First-principles data

Ru₂Rh₂Co (space group Immm, no. 71) by HSE06 (remark: doubtful) → volume 13.3 A^3/atom